According to r2SCAN, beta-BIBO [P2$_{1}$/c] has a ratio of bulk modulus to shear modulus of 1.88, a v$_{l}$ of 5.51 km s⁻¹, a shear-wave speed c$_{s}$ of 3.07 km s⁻¹, an average sound speed v$_{avg}$ of 3.42 km s⁻¹, a Θ$_{D}$ of 467 K and a minimum phonon thermal conductivity of 1.4 W/m·K. At the r2SCAN+rVV10 level, AsSb$_{2}$SeY$_{4}$ [P2/m] shows an interband contribution to ε$_{2}$ at 0.5 eV of 2.0, an interband contribution to ε$_{2}$ at 0.75 eV of 0.49, an interband contribution to ε$_{2}$ at 1 eV of 0.95, an interband contribution to ε$_{2}$ at 1.25 eV of 3.9, an interband contribution to ε$_{2}$ at 1.5 eV of 5.9 and an interband contribution to ε$_{2}$ at 2 eV of 8.1. According to r2SCAN, La$_{2}$Ni$_{3}$PtSn$_{4}$ [P-4m2] has a Re(ε) at 633 nm of -2.7 and an Im(ε) at 633 nm of 15. At the r2SCAN+rVV10 level, La$_{2}$Te$_{4}$Y [I-42d] shows a L* value of 65, an a* of -5, a b* of -3 and a chroma C* of 6. At the r2SCAN+rVV10 level, RbLi2ScCl6 [R-3] shows an energy separation ΔE to the next valence band of 0.00 eV. At the r2SCAN level, ScSrZn$_{4}$ [P6/mmm] shows an EFG tensor eigenvalue V$_{zz}$ for Sr of -6.26 ×10²¹ V/m², an electric field gradient asymmetry η at the strontium nucleus of 0.00, an absolute value of eQV_zz/h at the strontium nucleus of 46.2 MHz, a highest pure quadrupole resonance frequency of strontium of 7.70 MHz, an EFG tensor eigenvalue V$_{zz}$ for Sc of 0.96 ×10²¹ V/m² and an electric field gradient asymmetry η at the scandium nucleus of 0.00. According to r2SCAN+rVV10, GaSe$_{2}$ [P1] has a dE_g/dP of 63.4 meV/GPa, a computed slope of E$_{g}$ versus the natural logarithm of volume of -1.46 eV, a computed hydrostatic deformation potential of the lowest direct gap (dE/d ln V) of -1.67 eV and a bulk modulus of elasticity of 23.0 GPa. According to r2SCAN, KY(SO4)2 [R-3] has an E$_{g}$ (r2SCAN, no SOC) of 6.39 eV. According to r2SCAN+rVV10, GeRb$_{2}$S$_{4}$Zn [Fddd] has an electron density-of-states effective mass of 0.80 m_e, an effective density of states in the conduction band at 300 K of 1.8e+19 cm⁻³, a splitting between the lowest and second-lowest conduction bands of 0.32 eV, a hole effective mass m$_{h}$* of 3.0 m_e, a valence band DOS mass of 6.2 m_e and a VB effective density of states at 300 K of 3.8e+20 cm⁻³. At the r2SCAN level, Cu$_{2}$F$_{6}$Mg [Pnnm] shows a bulk elastic modulus of 58 GPa. At the r2SCAN level, CaPdPt [Imma] shows an interband contribution to ε$_{2}$ at 3 eV of 11 and an interband contribution to ε$_{2}$ at 5 eV of 4.7. At the r2SCAN level, ScHf [Pmmn] shows an unscreened plasma frequency of 3.18 eV, a Fermi-surface rms average of v$_{F}$ of 2.48 ×10⁵ m/s, a product of electrical resistivity ρ and carrier mean free path λ of 13.3 ×10⁻¹⁶ Ω m², a lowest plasma frequency ω$_{p}$ of 2.90 eV, a highest plasma frequency ω$_{p}$ in any direction of 3.32 eV and a figure of merit ρλ along the optimal transport axis of 11.5 ×10⁻¹⁶ Ω m². At the r2SCAN level, Y6Ge3Se2S [C2/m] shows an unscreened plasma frequency of 2.03 eV, a Fermi-surface rms average of v$_{F}$ of 5.30 ×10⁵ m/s, a product of electrical resistivity ρ and carrier mean free path λ of 66.5 ×10⁻¹⁶ Ω m², a lowest plasma frequency ω$_{p}$ of 1.82 eV, a highest plasma frequency ω$_{p}$ in any direction of 2.18 eV and a figure of merit ρλ along the optimal transport axis of 58.4 ×10⁻¹⁶ Ω m². According to r2SCAN, Y2Ni3RuAs4 [P-4m2] has a magnetization of 0.042 T and an electron spin polarisation at ε$_{F}$ of 35 %. At the r2SCAN+rVV10 level, Ba6N3Br2Cl [P-3m1] shows an absolute value of eQV_zz/h at the chlorine nucleus of 2.07 MHz and a highest pure quadrupole resonance frequency of chlorine of 1.03 MHz. According to HSE06, Ba$_{3}$LuS$_{6}$Y [R-3c] has a computed direct gap E$_{g}$^dir of 3.26 eV and a computed band gap including spin-orbit coupling of 3.15 eV. According to r2SCAN+rVV10, La$_{3}$SrTe$_{6}$Y$_{2}$ [C2/m] has an electronic DOS at the Fermi energy of 0.61 per eV per atom. According to r2SCAN+rVV10, magnesium dinitrate [P-3m1] has an average Bader volume per Mg atom of 4.6 Å^3, an average Bader volume per N atom of 5.9 Å^3 and an average Bader volume per O atom of 15.0 Å^3. According to r2SCAN+U, orthorhombic WO2 [Pnma] has a computed direct gap E$_{g}$^dir of 1.50 eV, a computed band gap including spin-orbit coupling of 1.44 eV and a computed smallest same-k valence-to-conduction gap with SOC of 1.46 eV. According to r2SCAN, Ni$_{2}$Si$_{4}$Y$_{3}$ [C2/m] (remark: metallic, and in good metals electrons carry most of the heat) has a ratio of bulk modulus to shear modulus of 1.72, a v$_{l}$ of 6.29 km s⁻¹, a shear-wave speed c$_{s}$ of 3.60 km s⁻¹, an average sound speed v$_{avg}$ of 4.00 km s⁻¹, a Θ$_{D}$ of 451 K and a minimum phonon thermal conductivity of 1.1 W/m·K. According to r2SCAN + spin-orbit coupling, RbPaS3 [Pm-3m] has a valence-band split-off energy of 0.045 eV, a hole-band spin splitting of 0.00 meV, a coefficient α of the SOC-induced valence-band spin splitting of 0.00 eV Å, a spin splitting of the conduction band of 0.00 meV and a spin-splitting parameter α of the conduction band of 0.00 eV Å. At the r2SCAN level, MnP$_{2}$Rh [Pmc2$_{1}$] shows a computed band gap of 0.00 eV. At the r2SCAN+rVV10 level, AuInSe2 [P-421m] shows a computed band gap of 1.92 eV. According to r2SCAN, Co$_{2}$Hf$_{2}$Zr [P4/mbm] has an absolute value of eQV_zz/h at the zirconium nucleus of 48.0 MHz, a highest pure quadrupole resonance frequency of zirconium of 14.4 MHz, an EFG tensor eigenvalue V$_{zz}$ for Co of 6.22 ×10²¹ V/m², an electric field gradient asymmetry η at the cobalt nucleus of 0.31, an absolute value of eQV_zz/h at the cobalt nucleus of 63.2 MHz and a highest pure quadrupole resonance frequency of cobalt of 13.4 MHz.